Simulation summary

MgNb2O6 (P42/mnm) was studied in DFT-r2SCAN, where its ab-plane effective electron mass equals 3.3 m₀ and its electron mass parallel to the c-axis equals 1.0 m₀.
Within r2SCAN+rVV10, CuAgK2Cl4 (Imma, No. 74) is found to have an electron mass parallel to the c-axis of 0.33 m₀, a me* along b of 0.58 m₀ and an a-axis electron effective mass of 0.58 m₀.
KBaTiF6 (C2/c) was studied in r2SCAN+U, where its electron mass 7° off the [10−1] direction equals 46 m₀.
CuPt-ordered InGaP2 (R3m) was studied in DFT-r2SCAN, where its ab-plane effective electron mass equals 0.11 m₀ and its electron mass parallel to the c-axis equals 0.19 m₀. As measured, InGaP2 (partially ordered, R3m) has an electron mass of 0.08 m_e (film, from linear shift of interface free-electron to acceptor line in GaAs/InGaP2 heterostructure, magneto-photoluminescence).
Within r2SCAN+rVV10, Sr4GeSe5 (I4, No. 79) is found to have an ab-plane effective electron mass of 0.44 m₀ and an electron mass parallel to the c-axis of 0.46 m₀.
Within DFT-r2SCAN, BiY2Rb2O6 (C2/m, No. 12) is found to have a me* along b of 1.3 m₀, a me* at 6° from a of 1.4 m₀ and a me* at 6° from the ab-plane normal of 5.7 m₀.
C15H18INO (P-1, No. 2) was studied in r2SCAN+rVV10, where its electron mass 6° off the [01−1] direction equals 12 m₀, its electron mass 9° off the [1−1−1] direction equals 23 m₀ and its electron mass 15° off the [111] direction equals 38 m₀.
Ra2AsI (R-3m, No. 166) was studied in r2SCAN+rVV10, where its ab-plane effective electron mass equals 0.46 m₀ and its electron mass parallel to the c-axis equals 0.45 m₀.